Computed values

With PBE0-D3(BJ) on r2SCAN+rVV10 geometries, we obtain for one CO molecule in low-density SiO<sub>2</sub> glass (remark: not checked against measurements; the glass is a bond-switching model) an E(host + gas) − E(host) − E(free gas) at the most stable site (median of 5 cells) of -0.32 eV.
With PBE0-D3(BJ) on r2SCAN+rVV10 geometries, we obtain for one HCl molecule in amorphous SiCN:H with a hydrogen content of 21 at.% (simulation cell Si<sub>46</sub>N<sub>32</sub>C<sub>26</sub>H<sub>28</sub>) (remark: not checked against measurements; the glass is a bond-switching model; for the intact gas, which may also react with the glass; in some cells counted from a lower form of the glass) an E(host + gas) − E(host) − E(free gas) at the most stable site (median of 5 cells) of -0.59 eV.